ordered W0.75Mo0.25S2 (space group #25), neutral W vacancy (site 3 of 3), supercell of 24 atoms / PBE+D3(BJ) (remark: doubtful: the moment doesn't fit the electron count, so bands are partly filled on this k-mesh) / total spin moment per cell: 1.685 Bohr magnetons / largest local magnetic moment (spin contribution): 0.286 Bohr magnetons
Co2FeAl (space group #123) / EAM (force field) / mean atomic volume: 12 Å^3/atom
Sc2GaAlO6 (space group #146) / mBJ / computed largest spacing between adjacent energy levels near the Fermi level: 6.114 eV / computed energy of the lowest unoccupied state relative to the highest occupied state: 6.114 eV
ordered Zr0.5Ti0.5Si (space group #31), neutral Ti vacancy, 32-atom simulation cell, with respect to the elemental phases / PET-OMAD-S (machine-learned potential) / formation enthalpy: 3.2 eV
WTiC2 (space group #166), (10-10) slab, slab thickness = 5.3 Å / DFT-PBEsol / work function: 4.3 eV
GeO2, (101) film, about 7 Å thick, with S for the outermost O / DFT (LDA) / E_vac − E_VBM: 6.4 eV
NaLiSiH6 (space group F-43m), (110) surface, 5.0 Å film / DFT-PBE / conduction band minimum below the vacuum level: 2.7 eV
CoCu (space group #187) / DFT-PBE (remark: doubtful: it includes the strain energy of another functional's geometry) / formation energy from the elements: 0.2 eV per atom
CrGeTe2 (space group #164), (10-10) slab, slab thickness = 7.2 Å / PET-OMat-S (machine-learned potential) / surface energy γ: 0.2 J/m^2
Hf3CN2 (space group #164) / DFT (LDA) / density of states within about 0.2 eV of the Fermi energy: 0.264 states/eV per atom
PtNiGeSi (space group #11) / DFT-PBE / mean atomic volume: 15 Å^3/atom
In3Al3Sb2PAs3 (space group #157) / DFT-PBE / electron band mass: 0.04 m_0